Calculations on Ag2Y3La in P4/mmm (+2.4% uniaxial strain parallel to [110]) with HSE06 yield a computed band gap of 0.00 eV.
With r²SCAN, we obtain for SnGe4S2Te3 in I4mm (remark: doubtful: the gap is so narrow that the bands may be crossed or inverted) a computed band gap of 0.11 eV.
Calculations on ScGa2B3N6 in P-62m with SOGGA (remark: doubtful) yield a hole mass (harmonic mean over directions) of 1.040 m_e.
Calculations on Ga2Sc3Na3N6 in P-6 ((0001) plane strained biaxially by -0.8%) with PBEsol yield a volume of 13.0 Å³ per atom.
With GAM, we obtain for Ni3CoHf4Ge4 in I-42m ((001) plane strained biaxially by +1%) a computed band gap of 0.00 eV.
With SG4, we obtain for Mg6Si2NF in Fm-3m ((111) plane strained biaxially by -0.8%) a computed band gap of 0.00 eV.
Calculations on InGa3AsPSb2 in I212121 with r²SCAN yield a lattice constant a of 5.959 Å, a lattice constant b of 5.963 Å, a lattice constant c of 23.84 Å, a density of 5.280 g/cm³ and a mean distance to the nearest neighbour of 2.532 Å.
Calculations on ZnHg3STe3 in R3m with PET-OMat-S (machine-learned potential) yield an energy of formation of -0.20 eV per atom.
Calculations on Ni4Ru3FeTi4Mg4 in P-43m with PET-OMat-S (machine-learned potential) yield an energy of formation of -0.29 eV per atom.
Calculations on Bi2CdS4 in R-3m (-1.5% uniaxial strain parallel to [1-100]) with rev-vdW-DF2 yield a volume of 24.3 Å³ per atom.
Calculations on Hf2BAs in Cmcm with r²SCAN yield a density of states within about 0.2 eV of the Fermi level of 0.323 states/eV per atom.
With AM05, we obtain for Co2O3 in Ia-3 (remark: doubtful: it includes the strain energy of another functional's geometry) an energy of formation of -0.98 eV per atom.